Computed values

The reaction Hf(acac)2* + 2 Cl* → Hf vacancy + HfCl2(acac)2(g) at a top Hf atom (originally bonded to 4 O and 3 Cl) on surface-chlorinated monoclinic HfO2(-111) (Cl coverage: 9.2 atoms/nm²) (cell area 1.31 nm²) was studied in r²SCAN+rVV10 (remark: not checked against measurements; includes the strain of a crowded layer; may include a rearrangement of the surface), where its E_des of the etch product equals 1.98 eV. Within r²SCAN+rVV10, the reaction Al(hfac)3* + 3 H* (on O) → Al vacancy holding 3 H + Al(hfac)3(g) at a top Al atom (originally bonded to 3 O) on pristine α-Al2O3(0001) (cell area 1.37 nm²) (remark: not checked against measurements; a state may be metastable; crowded by its periodic images) is found to have an E_des of the etch product of 4.84 eV. Within r²SCAN+rVV10, the reaction Al(SCH3)* + 2 F* → Al vacancy + AlF2(SCH3)(g) at a top Al atom (originally bonded to 5 F) on (01-12) surface of α-AlF3 at its pentacoordinate site (cell area 1.92 nm²) (remark: not checked against measurements) is found to have an E_des of the etch product of 5.68 eV.